| Formula | Case | Functional | Remark | O-O bond length [Å] | Highest harmonic wavenumber of the defect's atoms, with the host held [cm-1] | Mean Bader charge of that O [e] |
|---|---|---|---|---|---|---|
| O_i in a-InGaZnO4 | charge 0, as a peroxide ion, with O bonded to Ga at 1.91 Å, In at 2.63 Å, and O bonded to In at 2.17 Å, In at 2.24 Å | r2SCAN | a learned potential made the glass | 1.484 | 862 | -0.70 |
| interstitial O in amorphous In-Ga-Zn-O with an In:Ga:Zn atomic ratio of 1:4:1 | charge 0, as a peroxide ion, with O bonded to Ga at 1.95 Å, Ga at 2.09 Å, and O bonded to Ga at 1.92 Å, Ga at 1.96 Å | r2SCAN | a learned potential made the glass | 1.497 | 895 | -0.73 |
| self-trapped holes (a peroxide at charge +2) in amorphous In-Ga oxide (In:Ga = 2:1) | charge +2, as a peroxide ion, with O bonded to In at 2.13 Å, In at 2.21 Å, and O bonded to In at 2.14 Å, In at 2.24 Å | r2SCAN | a learned potential made the glass | 1.485 | 877 | -0.71 |
| peroxy linkage formed by self-trapped holes (charge state +2) in an amorphous oxide of Ga and Zn in the atomic ratio 1:2 | charge +2, as a peroxide ion, with O bonded to Ga at 1.93 Å, Zn at 2.13 Å, Zn at 2.29 Å, and O bonded to Zn at 1.97 Å, Zn at 2.15 Å, Zn at 2.37 Å | r2SCAN | a learned potential made the glass; the holes would rather be in the valence band | 1.519 | 802 | -0.71 |